## PbBi (space group P4/mmm), (110) surface, 9.8 Å film
SevenNet-l3i5 (machine-learned potential) results
γ_surf: 0.20 J/m²